| Compound | Space group | System | Method | Result |
|---|---|---|---|---|
| LaAsS | Pnma | - | r2SCANh | calculated least direct gap 0.90 eV; density 5.62 g/cm³; energy above competing phases -96 meV/atom |
| Sn4Ge4SeS7(001) | P2_1 | - | r2SCAN+rVV10 | surface energy 0.26 J/m² |
| YScBr4Cl2 | C2/m | - | r2SCAN+rVV10 | volume 30.3 Å³ per atom |
| KBa3Hf2Nb2O12 | P-4m2 | - | r²SCAN | spin polarisation of the current, negative for the minority spin 0.00 %; lowest plasma frequency of any direction 2.47 eV; highest plasma frequency of any direction 2.51 eV; resistivity times mean free path 32.4 10⁻¹⁶ Ω m²; resistivity times mean free path, along the best axis 32.4 10⁻¹⁶ Ω m²; resistivity times mean free path, along the worst axis 32.4 10⁻¹⁶ Ω m² |
| TaFeRuIn | F-43m | non-spin-polarized | r2SCAN+rVV10 | volume 14.9 Å³ per atom |
| Pt3Zn2Ga | Pmmm | - | optB86b-vdW | density 14.98 g/cm³; states at Fermi level 0.241 per eV per atom |
| YAg | Cmcm | - | r2SCAN, from the Fermi surface | mean plasma frequency 3.60 eV |
| Cs5KTi2O7 | P21 | - | r²SCAN | net magnetic moment 0.00 μB per atom |